Simulation summary

| Formula | Symmetry | System | Method | Result |
|---|---|---|---|---|
| magnesium cobalt sulfide (MgCo<sub>2</sub>S<sub>4</sub>) | Fd-3m | I replacing S (I<sub>S</sub>), 1 in 16 | PBEsol | lattice constant a 9.710 angstrom; average nearest-neighbor distance at the 4-coordinate dopant site 2.724 angstrom; ΔV<sub>atom</sub>/V<sub>atom</sub> 1.433 % |
| InGa2Al3Sb6 | P3m1 | - | PBE | lattice constant a 4.450 angstrom; unit cell dimension c 21.83 angstrom |
| ordered GaP<sub>0.2</sub>As<sub>0.8</sub> | R3m | Si replacing P (Si<sub>P</sub>), 1 in 4 | PBEsol | lattice constant a 3.970 angstrom; unit cell dimension c 48.82 angstrom; average nearest-neighbor distance at the 4-coordinate dopant site 2.382 angstrom; ΔV<sub>atom</sub>/V<sub>atom</sub> 0.354 % |
| magnesium telluride (MgTe) | I4/mmm | under +1.5% of biaxial strain in the (001) plane | PBEsol | lattice constant a 4.239 angstrom; unit cell dimension c 5.862 angstrom |
| Bi<sub>2</sub>CuAgLi<sub>4</sub> | R3m | - | PBE | lattice constant a 4.735 angstrom; unit cell dimension c 23.19 angstrom |
| Mn2CoAuAl4 | Pmmm | - | PBEsol | lattice constant a 2.863 angstrom; length of lattice vector b 5.660 angstrom; unit cell dimension c 6.460 angstrom; theoretical density 7.514 g/cm³; mean NN distance 2.548 angstrom; mean Au–neighbor distance (12 nearest neighbors) 2.715 angstrom |
| In<sub>2</sub>Cu<sub>3</sub>ScO<sub>6</sub> | C2/m | N replacing O (N<sub>O</sub>) (site 1 of 2), 1 in 18 | PBEsol | lattice constant a 5.671 angstrom; length of lattice vector b 9.839 angstrom; unit cell dimension c 6.046 angstrom; mean dopant–nearest-neighbour distance 1.780 angstrom; ΔV<sub>atom</sub>/V<sub>atom</sub> 0.143 % |
| ordered Sn<sub>0.5</sub>Ge<sub>0.5</sub>O<sub>2</sub> | Cmmm | - | PBEsol | lattice constant a 6.456 angstrom; length of lattice vector b 6.560 angstrom; unit cell dimension c 3.054 angstrom |